Task: estimate the r²SCAN+D4 result for TeSe₄ in Cc, No. 9.
Answer: ΔH_f 0.10 eV/atom

Task: estimate the r²SCAN+U result for Ca4VO5 in I4/m.
Answer: ΔH_f -3.04 eV/atom

Task: estimate the DFT-r2SCAN result for LiTa₃O₃ in Pm3̄m, No. 221.
Answer: ΔH_f -1.80 eV/atom

Q: What does DFT-r2SCAN give for Al₃BC in R3m, No. 160?
A: The ΔH_f is -0.15 eV/atom.

Q: What does r²SCAN+rVV10 give for Mg₄SbTe₂Br in I4̄2m, No. 121?
A: The ΔH_f is -0.89 eV/atom.

Q: What does DFT-r2SCAN give for SrRuSn4 in I4/mcm?
A: The ΔH_f is -0.30 eV/atom.

Task: estimate the DFT-r2SCAN result for Ti₃Al₂Si₄ in Imm2, No. 44.
Answer: ΔH_f -0.54 eV/atom

Q: What does DFT-r2SCAN give for Zn₂Sn₃Ta₂O₁₃ in P2₁/c, No. 14?
A: The ΔH_f is -2.24 eV/atom.

Q: What does r²SCAN+rVV10 give for Ca₂MgTeSe₂ in Immm, No. 71?
A: The ΔH_f is -1.85 eV/atom.

Q: What does r²SCAN+U give for Mg₁₃Mn₁₇O₄₈ in P1̄, No. 2?
A: The ΔH_f is -2.24 eV/atom.

Q: What does DFT-r2SCAN give for Hg₃Ga₂S₆ in P2₁, No. 4?
A: The ΔH_f is -0.49 eV/atom.

Task: estimate the DFT-r2SCAN result for Rb2MgZn2Si2H10 in P-1.
Answer: ΔH_f -0.12 eV/atom

Task: estimate the DFT-r2SCAN result for ZrNiSb in Pnma.
Answer: ΔH_f -0.69 eV/atom

Q: What does DFT-r2SCAN give for Ba₃Nb₂O₆N in I4/mmm, No. 139?
A: The ΔH_f is -2.84 eV/atom.

Q: What does DFT-r2SCAN give for La₅O₆ in C2/m, No. 12?
A: The ΔH_f is -3.17 eV/atom.

Q: What does DFT-r2SCAN give for TaNbAu₂ in P4mm, No. 99?
A: The ΔH_f is -0.11 eV/atom.